Calculated properties

Calculations on the elementary step SiH(CH3)3* → Si(CH3)3* + H* on Br-covered Mo(110) with 5.3 preadsorbed Br atoms per nm² (1.12 nm² cell) with RPBE//rev-vdW-DF2 (remark: the layer rearranges into a higher form than its reference, and a lower one may exist; the clean surface's value is doubtful; it binds differently on the clean surface) yield an energy of the transition state less that on the clean surface, both relative to the gas of 0.43 eV.
With r²SCAN+rVV10//rev-vdW-DF2, we obtain for RhF6* → RhF5* + F* on Rh(111) already carrying 7.9 × 10¹⁴ CO/cm² (1.01 nm² cell) (remark: the same calculation in rev-vdW-DF2 missed its lab check on clean surfaces' barriers; the energy of spin polarization is rev-vdW-DF2's; the slab's lower magnetic state isn't used; it binds differently on the clean surface) an energy of the transition state less that on the clean surface, both relative to the gas of 1.50 eV.
Calculations on the splitting of surface-bound H2O into surface-bound OH and one H adatom on Ru(10-15) with C6H5C2H5 preadsorbed at an areal density of 1.8 nm⁻² (1.69 nm² cell, PhEt: ethylbenzene) with optB88-vdW//rev-vdW-DF2 (remark: the same calculation in rev-vdW-DF2 missed its lab check on clean surfaces' barriers; the clean surface's cell may differ in width) yield an energy of the transition state less that on the clean surface, both relative to the gas of 0.33 eV.
Calculations on the reaction Ir(CH2CHCH2)(CO)3* → Ir(CH2CHCH)(CO)3* + H* on Ir(111) precovered with 5.6 NH per nm² (1.61 nm² cell) with optB88-vdW//rev-vdW-DF2 (remark: the same calculation in rev-vdW-DF2 missed its lab check on clean surfaces' barriers; the layer has a lower arrangement that the search missed; the barrier may be far too high, as the path may not begin at the reactant's lowest pose; the layer rearranges into a higher form than its reference, and a lower one may exist; the search may have missed a lower arrangement of the layer; the clean surface was searched harder than the layer) yield an energy of the transition state less that on the clean surface, both relative to the gas of 1.10 eV.